DFT results

VN (I41md); WC (remark: doubtful: it includes the strain energy of another functional's geometry); E_f -1.4 eV per atom [experiment: VN (Fm-3m): formation enthalpy -217 kJ/mol (298 K)]
V5Cr4Zn (P4/mmm), (101) face, film thickness 5.7 Å; LDA; density of states within about 0.2 eV of the Fermi energy 1.266 states/eV per atom